monoclinic K$_3$Ca$_2$SbO$_6$ [C2/m] by r2SCAN+U, scaled to measurement → energy of Mn²⁺'s emission from r2SCAN+U 1.83 eV
BaCa2(CO3)2F2 [Cmcm] by r2SCAN+U, scaled to measurement → energy of Mn²⁺'s emission from r2SCAN+U 2.21 eV